1. HfCu3 [P63/mmc]: r2SCAN density of states within about 0.4 eV of the Fermi level 0.752 states/eV per atom
2. PdS2 [Pbca], +1.6% biaxial strain in the (010) plane: r2SCAN density of states within about 0.4 eV of the Fermi level 0.154 states/eV per atom
3. Mn5Si3-type V5Si3: WC density of states within about 0.4 eV of the Fermi level 0.940 states/eV per atom, largest spin moment on one atom 0.001 μB
4. Nb2MoN3 [P-6m2, No. 187]: LAK density of states within about 0.4 eV of the Fermi level 0.342 states/eV per atom